rev-vdW-DF2 gives a sheet of WV2MoO10 a magnetic moment of 0.14 μB per atom.
HSE06@PBE predicts that GeSn2N4 in Pm has a calculated E_g of 1.41 eV.